When the reaction Ir(EtCp)(chd)* → Ir(cyclo[CH2CHCHCHCHCH])(EtCp)* + H* on Ir(111) precovered with 5.0 O per nm² (1.61 nm² cell, chd: 1,3-cyclohexadiene) is calculated with harmonic transition-state theory on rev-vdW-DF2 (remark: this method missed its lab check on clean surfaces' barriers; an adsorbed state may be short-lived; may be too fast, as any rise to the separated fragments isn't counted), the log10 k_fwd (s⁻¹) at 200 °C is 8.4, the log10 k_fwd (s⁻¹) at 300 °C is 9.2 and the log10 k_fwd (s⁻¹) at 400 °C is 9.7. We ran harmonic transition-state theory on optB88-vdW//rev-vdW-DF2 on the reaction MoH2(EtCp)2* → MoH2(EtCp)* + (EtCp)* on Mo(110) precovered with 9.1 CO per nm² (supercell area of 1.75 nm²) (remark: the same calculation in rev-vdW-DF2 missed its lab check on clean surfaces' barriers; an adsorbate's ring lies on the surface, and has nearly left its metal; an adsorbed state may be short-lived; the barrier may be far too high, as the path may not begin at the reactant's lowest pose; the barrier may be far too high, as the top wasn't joined to the reactant; no saddle, as the path falls straight to the products; may be too fast, as any rise to the separated fragments isn't counted) and found that its log10 k_fwd (s⁻¹) at 200 °C is 2.6, its log10 k_fwd (s⁻¹) at 300 °C is 4.3 and its log10 k_fwd (s⁻¹) at 400 °C is 5.5. We ran harmonic transition-state theory on optB88-vdW//rev-vdW-DF2 on the dissociation step SiBrN(CH3)2(a) → N(CH3)2(a) + SiBr(a) on the Si-terminated C49-TiSi2(021) slab (bulk cell with a < c < b) (remark: the same calculation in rev-vdW-DF2 missed its lab check on barriers) and found that its log10 k_fwd (s⁻¹) at 200 °C is 10.0, its log10 k_fwd (s⁻¹) at 300 °C is 10.6, its log10 k_fwd (s⁻¹) at 400 °C is 11.0 and its log10 of the site-normalized backward rate constant in s⁻¹ at unit coverages, 300 °C is 7.3. We ran harmonic transition-state theory on rev-vdW-DF2 on the elementary step SiH3SiH2SiH2(ad) → SiH2SiH2(ad) + SiH3(ad) on HfSi(210) terminated by Si atoms (axis order b < c < a) (remark: this method missed its lab check on barriers; an adsorbate has partly split; no saddle was found on the path) and found that its log10 k_fwd (s⁻¹) at 200 °C is 9.4, its log10 k_fwd (s⁻¹) at 300 °C is 10.2 and its log10 k_fwd (s⁻¹) at 400 °C is 10.7.